First-principles data

ωB97M-V without VV10//ωB97X-D3(BJ) gives gaseous Ga(OH)3 (name: trihydroxogallium) a total dipole moment of 0.02 D.
scalar-relativistic r2SCAN predicts that an isolated pair of neutral Ti and Rb atoms (lowest electronic state found, positive if the Rb end is positive) has an electric dipole moment at an internuclear distance of 0.25 Å of 0.91 D, an electric dipole moment at an internuclear distance of 0.3 Å of 1.11 D, an electric dipole moment at an internuclear distance of 0.35 Å of 2.30 D, an electric dipole moment at an internuclear distance of 0.4 Å of 2.08 D, an electric dipole moment at an internuclear distance of 0.45 Å of 2.18 D and an electric dipole moment at an internuclear distance of 0.5 Å of 2.31 D.
ωB97M-V without VV10//ωB97X-D3(BJ) gives gaseous Y(OH) (name: hydroxoyttrium) a total dipole moment of 0.36 D.
scalar-relativistic r2SCAN predicts that the isolated neutral Ag–In diatomic system (sign convention: + for a positive In end, state: lowest found) has an electric dipole moment at an internuclear distance of 1.4 Å of 0.59 D, an electric dipole moment at an internuclear distance of 1.5 Å of 0.46 D, an electric dipole moment at an internuclear distance of 1.6 Å of 0.63 D, an electric dipole moment at an internuclear distance of 1.8 Å of 0.43 D, an electric dipole moment at an internuclear distance of 2 Å of 0.39 D and an electric dipole moment at an internuclear distance of 2.2 Å of 0.50 D.
ωB97M-V without VV10//ωB97X-D3(BJ) gives gaseous Y(vinyl)Cl2 (name: dichloro(vinyl)yttrium) a total dipole moment of 3.12 D.
ωB97M-V without VV10//ωB97X-D3(BJ) predicts that gaseous MoCl6 (name: molybdenum hexachloride) has a total dipole moment of 0.00 D.
PBE0-D3(BJ) gives gaseous SbMe2(OMe) a permanent dipole moment of 1.16 D, an ε_HOMO of -6.59 eV, a calculated frontier orbital energy gap of 6.01 eV, a vibrational zero-point energy of 298.0 kJ/mol, an entropy at 298 K and standard pressure of 400 J/(mol K) and a harmonic wavenumber of the strongest infrared band of 1116 cm-1.
scalar-relativistic r2SCAN gives the isolated neutral H–Sc diatomic system (sign convention: + for a positive Sc end, state: lowest found) an electric dipole moment at an internuclear distance of 0.05 Å of 0.36 D, an electric dipole moment at an internuclear distance of 0.07 Å of 0.51 D, an electric dipole moment at an internuclear distance of 0.1 Å of 0.56 D, an electric dipole moment at an internuclear distance of 0.125 Å of 0.49 D, an electric dipole moment at an internuclear distance of 0.15 Å of 0.38 D and an electric dipole moment at an internuclear distance of 0.2 Å of 0.33 D.